DFT results

Task: estimate the DFT (r2SCAN) result for LaAl3Si2 (P6/mmm, hexagonal).
Answer: worst-axis ρ0λ 14.5 ×10⁻¹⁶ Ω m²

Q: What does DFT (r2SCAN) give for La2Pt4InSb3 (P-4m2, tetragonal)?
A: The worst-axis ρ0λ is 26.5 ×10⁻¹⁶ Ω m².

Task: estimate the DFT (r2SCAN) result for Pt3Pb2Se2 (Cmcm, orthorhombic).
Answer: worst-axis ρ0λ 65.0 ×10⁻¹⁶ Ω m²

Q: What does DFT (r2SCAN) give for Ni4Pd2Pt3 (C2/m, monoclinic)?
A: The worst-axis ρ0λ is 9.76 ×10⁻¹⁶ Ω m² and the current spin polarization is 31 %.

Q: What does DFT (r2SCAN) give for Ca12MgCu5 (Immm)?
A: The worst-axis ρ0λ is 26.4 ×10⁻¹⁶ Ω m².

Q: What does DFT (r2SCAN) give for Ba3Pd3Ga (C2/m, monoclinic)?
A: The worst-axis ρ0λ is 56.7 ×10⁻¹⁶ Ω m².

Task: estimate the DFT (r2SCAN) result for Sc8Ge3BiTe4 (R-3m, rhombohedral).
Answer: worst-axis ρ0λ 42.5 ×10⁻¹⁶ Ω m²

Task: estimate the DFT (r2SCAN) result for YMgAu2Ga2 (P-3m1, trigonal).
Answer: worst-axis ρ0λ 13.6 ×10⁻¹⁶ Ω m²

Q: What does DFT (r2SCAN) give for NdMgGa (P-62m, hexagonal)?
A: The worst-axis ρ0λ is 236 ×10⁻¹⁶ Ω m².

Task: estimate the DFT (r2SCAN) result for BaAu2Si (I-42d, tetragonal).
Answer: worst-axis ρ0λ 439 ×10⁻¹⁶ Ω m²

Q: What does DFT (r2SCAN) give for Ba2In4Ga3Bi (P-4m2, tetragonal)?
A: The worst-axis ρ0λ is 144 ×10⁻¹⁶ Ω m².

Task: estimate the r²SCAN+U result for Li3Ni(PO4)2 (C2/m, monoclinic).
Answer: worst-axis ρ0λ 237 ×10⁻¹⁶ Ω m² and current spin polarization 100 %

Task: estimate the DFT (r2SCAN) result for Zr2CoCu (P4/mmm, tetragonal).
Answer: worst-axis ρ0λ 11.9 ×10⁻¹⁶ Ω m² and current spin polarization 38 %

Task: estimate the DFT (r2SCAN) result for La8IrGa2 (C2/m, monoclinic).
Answer: worst-axis ρ0λ 32.9 ×10⁻¹⁶ Ω m²

Q: What does DFT (r2SCAN) give for FeNiPt6 (P4/mmm)?
A: The worst-axis ρ0λ is 8.27 ×10⁻¹⁶ Ω m² and the current spin polarization is 36 %.

Q: What does DFT (r2SCAN) give for La2Rh3PdIn2 (P3m1, trigonal)?
A: The worst-axis ρ0λ is 32.2 ×10⁻¹⁶ Ω m².